Task: estimate the MACE-MPA-0 (machine-learned potential) result for Al$_{2}$CoMo$_{12}$Pt (No. 202).
Answer: shear modulus (Hill average) 91.27 GPa, Young's modulus (Hill average) 244.1 GPa, highest zone-centre vibration of the computed cell 309.9 cm⁻¹ and energy of mixing from Mo6PtAl and Mo6CoAl in the Pm-3 structure 4.191 meV/atom

Task: estimate the DFT (PBE) result for the (0 1 0) face of Ag$_{2}$S (No. 63) (film 3.7 angstroms in thickness).
Answer: ionization energy 5.79 eV

Q: What does DFT (PBEsol) give for the (0 0 1) face of Te (No. 221) (film 16.0 angstroms in thickness)?
A: The calculated band gap is 0.00 eV.
Experimentally, bulk Te (helical chains) has a band gap of 0.33 eV.

Task: estimate the DFT (PBEsol) result for AlBN$_{2}$ (No. 156).
Answer: lattice constant a 2.853 Å, lattice constant c 4.675 Å, density 3.316 g/cm³, mean distance to the nearest neighbour 1.641 Å and shortest distance between two atoms 1.516 Å

Task: estimate the PET-MAD-S 1.6 (machine-learned potential) result for the Sb$_{\mathrm{Ge}}$ defect (site 7 of 11) in Ge$_{11}$Si (No. 1) (1/22 substitution).
Answer: substitution energy 0.71 eV

Task: estimate the DFT (LDA) result for CoFe$_{2}$Ni (No. 123).
Answer: formation energy 0.00 eV/atom

Task: estimate the DFT (r2SCAN) result for the (0 1 0) face of ordered Mg$_{0.25}$Zn$_{0.75}$O (No. 8) (film 6.5 angstroms in thickness).
Answer: ionization energy 6.00 eV

Q: What does DFT (PBEsol) give for a nanosheet of SSeW (No. 164) (3-layer slab) (remark: doubtful)?
A: The electron affinity is 4.22 eV.

Task: estimate the PBE+D3(BJ) result for a nanosheet of As$_{2}$C$_{2}$Te (No. 164) (2-layer slab).
Answer: cleavage energy 0.65 J/m2

Task: estimate the LAK result for the (0 1 0) face of ordered Ge$_{0.5}$Si$_{0.5}$O$_{2}$ (No. 65) (film 12.3 angstroms in thickness).
Answer: electron affinity 5.19 eV

Q: What does DFT (PBEsol) give for a (001) film of In (about 12 Å thick, with Fe for the outermost In)?
A: The net magnetic moment is 0.87 μB/atom.

Task: estimate the DFT (PBEsol) result for the Cu$_{\mathrm{Mn}}$ defect in cubic perovskite F$_{3}$KMn (No. 221) (1/8 substitution).
Answer: lattice constant a 4.159 Å, mean distance from the doped site to its 6 nearest neighbours 2.117 Å and change in volume per atom -1.641 %